{"formula": "monolayer Mo0.25W0.75Se2 stacked on monolayer HfSSe", "xc": "r2SCAN+rVV10 with HSE06 band edges", "remark": "this method failed a lab check: barrier for holes", "valence-band offset (HfSSe minus Mo0.25W0.75Se2) [eV]": -0.809}
{"formula": "monolayer CdBr2 stacked on monolayer CdI2", "xc": "r2SCAN+rVV10 with HSE06 band edges", "remark": "this method failed a lab check: barrier for holes", "valence-band offset (CdI2 minus CdBr2) [eV]": 1.29}